formula & symmetry & case & functional & adsorption energy of atomic oxygen with the structure optimized and evaluated by a machine-learning potential [eV] \\
\hline
MgAu4Sn5 & P3m1 & (0001) face & learned potential, on a structure that it relaxed and DFT didn't & 0.64 \\
Li5La2Ni2N4 & I4/mmm & (001) face & PET-MAD, on a structure that it relaxed and DFT didn't & 0.75 \\